Simulation summary

1. monoclinic Tl₃KTe₂SeS [P2₁], temperature: 300: r²SCAN+rVV10 κph ∥ c (300 K, BTE, r2SCAN) 0.22 W/m-K
2. cubic silver tantalum telluride (Ag₃TaTe₄) [P4̄3m], temperature: 300: r²SCAN+rVV10 κph ∥ c (300 K, BTE, r2SCAN) 2.23 W/m-K
3. tetragonal AlBa₃O₄F [I4/mcm], (112) slab: DFT-r2SCAN (remark: may be polar) surface formation energy 1.32 J m-2
4. RhGa5 [I4/mcm], spin-orbit: if heavy: DFT-r2SCAN α²F-weighted log-average phonon energy from r2SCAN, including any correction for SOC 10.6 meV, clean-limit λL (r2SCAN, SOC-corrected where applicable) 68 nm, r2SCAN superconducting coherence length in the clean limit, including any spin-orbit correction 53 nm, relative spread of the superconducting gap over the Fermi surface (r2SCAN, with any SOC correction) 30 %, electron–phonon coupling constant times mean square phonon energy (r2SCAN, including any spin–orbit correction) 184 meV²